Computed values

* Kr [Im-3m, #229]: SCAN (remark: doubtful) hole conductivity effective mass (directional harmonic mean) 2.960 m0
* Li3NbO4 [I-42m]: GGA-PBEsol (remark: doubtful) hole conductivity effective mass (directional harmonic mean) 2.184 m0
* TiFe3Tl2 [P4/mmm]: HSE06 hybrid DFT (remark: doubtful) DOS within ~0.2 eV of EF 0.268 states/eV per atom, degree of spin polarisation around EF -35.76 %, maximum local spin moment 3.186 μ_B
* Ca3Sn2GeF18 [R32, #155], using the Sr3Sn2GeF18 cell parameters: GW (G0W0@r²SCAN) optical absorption threshold at 10 per micron 10.64 eV, R(589 nm) 1.912 %, index of refraction at 589 nm 1.321, absorption index k at 589 nm 0.000, index of refraction at 193 nm 1.363, absorption index k at 193 nm 0.000